DFT results

compound	system	functional	remark	result
bond scission in SiIN(CH3)2* yielding SiN(CH3)2* + I* on Si-terminated HfSi(210) (axes chosen so that b < c < a)	-	rev-vdW-DF2	this method missed its lab check; no saddle was found on the path	energy of the proposed path's top above the adsorbed reactant 0.16 eV
the reaction Al(CH3)Cl2* → AlCl2* + CH3* on Ni(111)	-	RPBE//rev-vdW-DF2	a bond is so stretched that an adsorbate may be little more than its pieces; no saddle, as the path falls straight to the products	energy of the proposed path's top above the adsorbed reactant 0.27 eV
surface reaction CI(a) → C(a) + I(a) on the Ru(0001) facet	-	r2SCAN+rVV10//rev-vdW-DF2	the same calculation in rev-vdW-DF2 missed its lab check; no saddle was found on the path	energy of the proposed path's top above the adsorbed reactant 0.00 eV
reaction Cu(dmap)2* → Cu(dmap)* + dmap* on Al-terminated θ-CuAl2(001) precovered with 1.6 dmap per nm²	1.83 nm² cell, dmap: 1-dimethylamino-2-propoxide	rev-vdW-DF2	this method missed its lab check on clean surfaces' barriers; the layer rearranges into a higher form than its reference, and a lower one may exist; the surface itself rearranges; the barrier may be far too high, as the top wasn't joined to the reactant; no saddle, as the path falls straight to the products	energy of the proposed path's top above the adsorbed reactant 0.71 eV
bond scission in SiBr2I* yielding SiBr2* + I* on Si-terminated TiSi(210) (axes chosen so that b < c < a)	-	RPBE//rev-vdW-DF2	no saddle, as the path falls straight to the products	energy of the proposed path's top above the adsorbed reactant 0.08 eV
Al(CH3)2Cl(a) → Al(CH3)2(a) + Cl(a) on the Mo(321) facet	-	optB88-vdW//rev-vdW-DF2	the same calculation in rev-vdW-DF2 missed its lab check; it probably has a faster way to split; no saddle, as the path falls straight to the products; the top lies below the separated reactants or products	energy of the proposed path's top above the adsorbed reactant -0.07 eV; energy of the proposed path's top relative to the gas-phase reactant -2.72 eV
WO2I2(a) → WOI2(a) + O(a) on the Si-terminated (112) face of the tetragonal polymorph of WSi2	-	r2SCAN+rVV10//rev-vdW-DF2	the same calculation in rev-vdW-DF2 missed its lab check; the surface itself rearranges; an earlier saddle may be higher; no saddle was found on the path	energy of the proposed path's top above the adsorbed reactant 0.37 eV; energy of the proposed path's top relative to the gas-phase reactant -3.10 eV
WO(CH3)Cl3* fragmentation step giving WOCl3* + CH3* on an W(110) slab	-	optB88-vdW//rev-vdW-DF2	the same calculation in rev-vdW-DF2 missed its lab check; no saddle, as the path falls straight to the products; further bonds break past the saddle	energy of the proposed path's top above the adsorbed reactant 0.23 eV